{"formula": "manganese boride Mn2B", "sg": "I4/mcm, no. 140", "xc": "HISS", "average DOS within approximately ±0.4 eV of the Fermi level [states/eV per atom]": 0.556}
{"formula": "SnPtGe", "sg": "F-43m", "case": "As substituting for Ge, 1 in 8", "xc": "r2SCAN+SOC", "average DOS within approximately ±0.4 eV of the Fermi level [states/eV per atom]": 0.392}
{"formula": "Lu-Ni-Al compound LuNi2Al5", "sg": "Immm, no. 71", "xc": "r2SCAN meta-GGA", "average DOS within approximately ±0.4 eV of the Fermi level [states/eV per atom]": 0.302}
{"formula": "Mn-Fe-Co compound MnFe2Co2", "sg": "P3m1, no. 156", "xc": "r2SCAN meta-GGA", "average DOS within approximately ±0.4 eV of the Fermi level [states/eV per atom]": 1.235, "spin polarisation of the electronic states near the Fermi level [%]": -35.94, "max. atomic spin moment m_s [μB]": 2.786}